According to LAK ΔSCF on r²SCAN geometries, an O atom (bonded to 2 Zr at 2.10 to 2.43 Å and 2 Hf at 2.13 to 2.33 Å; 4.0 Å into the orthorhombic Hf0.5Zr0.5O2 from the electrode's outer plane that the polarization points away from) in a stack of TiN(111)/orthorhombic Hf0.5Zr0.5O2/TiN(111) stack with 5.6 additional O atoms per nm² (remark: atoms' shifts narrowly missed their lab check; one small model of the interface; the oxide has a head-to-head domain wall; the oxide's binding energies are probably too high) has an O 1s core-electron binding energy (CEBE) from the Fermi level, with one-line calibration to experiment of 531.58 eV.
According to r²SCAN ΔSCF, an In atom (neighbours O at 2.04, 2.06, 2.13, 2.15 and 2.27 Å; nearest metal In at 3.17 Å; 2.32 Å from the defect) at interstitial H (charge +1; as a hydroxyl; nearest metals In at 2.3 Å, In at 2.5 Å, In at 2.6 Å, Ga at 2.6 Å and In at 3.2 Å) in amorphous InGaZnO_x (In/Ga/Zn molar ratio 5/1/3) (remark: not checked against measurements; a learned potential made the glass; without the cell's charged background, about 0.2 eV higher per unit of positive charge) has an indium 3d core-level binding energy minus its mean value in the film without defects of 0.35 eV.
According to ωB97M-V//ωB97X-D3(BJ), gas-phase fragmentation of the GaF2Cl⁻ anion to F⁻ and neutral GaFCl (remark: not checked against measurements) has a dissociation energy at 0 K of 3.64 eV.
At the harmonic transition-state theory on optB88-vdW//rev-vdW-DF2 level, the dissociation of adsorbed Al(N(CH3)3) into adsorbed Al and adsorbed N(CH3)3 on the Al-terminated Al3Ta(110) surface (remark: the same calculation in rev-vdW-DF2 missed its lab check on barriers) shows a log10 of the rate constant of the forward reaction in s⁻¹ at 200 °C of 11.2, a log10 of the rate constant of the forward reaction in s⁻¹ at 300 °C of 11.5, a log10 of the rate constant of the forward reaction in s⁻¹ at 400 °C of 11.7 and a log10 of the site-normalized backward rate constant in s⁻¹ at unit coverages, 300 °C of 7.9.
At the LC-ωPBE-D3(BJ)/SMD//B3LYP-D4 level, aqueous-phase silicon–oxygen bond scission by H3PO4 in silicon oxynitride modeled as the Si(NHSiH3)2(OH)-OSiH3 cluster (plus 3 explicit H2O, etchant conc. 1 M, proceeding associatively) (remark: this method missed its lab check; the change with temperature is unreliable) shows a log10(k_Eyring/s⁻¹) per bond at 80 °C with 1 mol/L etchant of 2.6 and a log10(k_Eyring/s⁻¹) per bond at 160 °C with 1 mol/L etchant of 2.2.
At the vdW-DF2 level, CO precursor or reactant on an unpassivated β-Mo2N(001) surface (coverage 0.69 × 10¹⁴ cm⁻², molecular state) (remark: the surface is metastable, as it has a lower form) shows a minimum C-Mo distance between adsorbate C and surface Mo of 2.21 angstrom.
At the optB88-vdW//rev-vdW-DF2 level, H2O* → OH* + H* on acac-precovered Ru(10-15) (1.8 acac/nm²) (1.69 nm² cell, acac: acetylacetonate) (remark: the same calculation in rev-vdW-DF2 missed its lab check on clean surfaces' barriers; the barrier may be far too high, as the path may not begin at the reactant's lowest pose) shows an activation energy (E_a) relative to the adsorbed reactant state of 1.12 eV and a reverse activation energy relative to the separately adsorbed products of 1.59 eV.
At the HSE06-D3(BJ)//r²SCAN+rVV10 level, the reaction O-H* + AlMe2Cl → O-AlMeCl* + CH4 (first ligand exchange) on hydroxylated m-ZrO2(-111) with 4.5 bridging OH groups per nm² (1.33 nm² surface cell) (remark: not checked against measurements) shows an adsorption energy prior to reaction, negative for binding of -2.85 eV, an energy change on going from the separated reactants to the separated products of -3.74 eV, a pre-desorption reaction energy, from separated reactants to adsorbed products of -3.87 eV and an energy required to desorb the gaseous product of 0.13 eV.